Calculated properties

arsenic(III) selenide, sheet, both in-plane lattice constants changed by +1.2%; MACE-MPA-0 (machine-learned potential); total energy per atom referenced to zero strain 1.381 meV atom⁻¹; average in-plane stress (tensile positive) 0.469 N/m
Fe₅Si (P-62m, #189); PBEsol; magnetic moment 0.73 μB/atom
Cl₆In₂KY (R3, #146), sheared by +3% between the [1-100] and [0001] axes; HSE06; calculated band-gap energy 4.68 eV
Bi₂In (P6/mmm, #191); SCAN; calculated band-gap energy 0.00 eV
C₁₆H₁₆N₂Se₄ (P-1, #2); r2SCAN+D3(BJ)+SOC; calculated band-gap energy 1.42 eV
RhGa2 (Fm-3m); PBEsol; E_f -0.44 eV atom⁻¹
AgCoNi₆ (P2/m, #10); PBEsol; calculated band-gap energy 0.00 eV
aluminium sulphide (Cm, #8); SevenNet-0 (machine-learned potential); atomic volume 24.7 Å³ per atom
Co₅CuPt (I4mm, #107), sheared by +1.5% between the [110] and [001] axes; HSE12 (remark: doubtful: the cells may be in different spin or electronic states, so their differences needn't come from the stated change); density of states N(E) averaged over approximately E_F ± 0.2 eV 0.254 states/eV per atom; spin polarisation of the electronic states near the Fermi level -19.50 %; largest atomic spin magnetic moment 2.315 Bohr magnetons
RbTlAg2Te2 (P-3m1); PBEsol; atomic volume 30.7 Å³ per atom
CdMgO₄Zn₂ (Cmmm, #65); HSE06 (remark: doubtful: it includes the strain energy of another functional's geometry); E_f -1.64 eV atom⁻¹
Cs₂SiZn (Cmcm, #63), -2% (001) biaxial strain; PET-MAD-S 1.6 (machine-learned potential); atomic volume 36.9 Å³ per atom
Fe₂P₄RhRu (Pm, #6); r2SCAN; atomic volume 12.4 Å³ per atom
TaTi (P4/nmm, #129), +1.5% (100) biaxial strain; BEEF-vdW; calculated band-gap energy 0.00 eV
Ga₂Mn₅Si (I4/mmm, #139); HSE06; density of states N(E) averaged over approximately E_F ± 0.4 eV 0.411 states/eV per atom; largest atomic spin magnetic moment 4.405 Bohr magnetons
CoNiRuSi₆ (Imm2, #44); r2SCAN; cell parameter a 3.777 Å; b 5.557 Å; lattice parameter c 11.48 Å; density ρ 5.338 g/cc; mean NN distance 2.319 Å